wurtzite Al0.75Sc0.25N doped with 12.5% Lu on the cation sites, stress-free, one quasi-random Al30Sc12Lu6N48 cell, uniform polarization reversal through the layered hexagonal structure
functional: HSE06 on r²SCAN+rVV10 geometries
calculated band gap (at the transition state): 2.80 eV

polar orthorhombic (Pca21) HfO2 with Ba on 3.12% of the cation sites and compensating vacancies on 1.56% of the O sites, (111) film at 0% biaxial strain, one quasi-random Hf31BaO63 cell, uniform polarization reversal with oxygen crossing the cation planes, through Pbcm
functional: HSE06 on r²SCAN+rVV10 geometries
calculated band gap (at the transition state): 5.17 eV

Zr-doped rutile TiO2 (1 Zr replacing Ti in 8 formula units), (001) film at 0% biaxial strain, space group C2/m
functional: HSE06 on r²SCAN+rVV10 geometries
remark: not checked against measurements
calculated band gap: 3.53 eV

polar orthorhombic (Pca21) Hf0.5Zr0.5O2 with Mg on 3.12% of the cation sites and compensating vacancies on 1.56% of the O sites, (111) film at +1% biaxial strain, one quasi-random Zr16Hf15MgO63 cell, uniform polarization reversal through the tetragonal structure
functional: HSE06 on r²SCAN+rVV10 geometries
remark: the tetragonal structure is distorted
calculated band gap (at the transition state): 5.72 eV

polar orthorhombic HfO2 (space group 29) with cation-site La at 6.25% and compensating O vacancies on 1.56% of the O sublattice, stress-free, one quasi-random Hf30La2O63 cell, lowest unconstrained path found for polarization reversal in 32 formula units
functional: HSE06 on r²SCAN+rVV10 geometries
calculated band gap (at the transition state): 5.19 eV

antipolar Pbca phase of ZrO2 with Mn substituted on 6.25% of the cation sites and 3.12% of the O sites vacant for charge compensation, stress-free, one quasi-random Zr30Mn2O62 cell
functional: PBEsol
remark: not checked against measurements
calculated band gap (counting any defect levels): 1.40 eV

wurtzite Al0.67Sc0.33N doped with 8.33% Lu on the cation sites, stress-free, one quasi-random Al28Sc16Lu4N48 cell, lowest unconstrained path found for polarization reversal in 48 formula units
functional: HSE06 on r²SCAN+rVV10 geometries
calculated band gap (at the transition state): 3.32 eV

yttrium- and phosphorus-doped TiO2 anatase (1 Y and 1 P in place of titanium in 8 formula units), lowest arrangement found, stress-free, space group Cm
functional: r²SCAN+rVV10
remark: not checked against measurements; the anatase cell is partly reconstructed
calculated band gap: 2.61 eV

polar orthorhombic Hf0.5Zr0.5O2 (space group 29) with cation-site Ca at 3.12% and compensating O vacancies on 1.56% of the O sublattice, (001) film at -3% biaxial strain, one quasi-random Zr16Hf15CaO63 cell, uniform polarization reversal with oxygen crossing the cation planes, through Pbcm
functional: HSE06 on r²SCAN+rVV10 geometries
calculated band gap (at the transition state): 4.92 eV

Si:ZrO2 in the antipolar Pbca phase, 6.25 cation% Si, clamped to the polar phase's (001) plane at +2% biaxial strain, in its own lowest orientation, one quasi-random Zr30Si2O64 cell
functional: HSE06 on r²SCAN+rVV10 geometries
remark: not checked against measurements
calculated band gap (counting any defect levels): 5.14 eV

4-layer stack of H-MoTe2 in AbA BcB CaC BcB stacking, sites lettered from the bottom, anions in capitals
functional: r²SCAN+rVV10
remark: not checked against measurements
calculated band gap: 1.02 eV

perovskite SrTiO3 with 1 Ti replaced by Hf in a supercell of 4 formula units, (001) film clamped to the lattice of SrMoO3, space group P1
functional: HSE06 on r²SCAN+rVV10 geometries
remark: not checked against measurements; for one orientation of the dopants
calculated band gap: 3.90 eV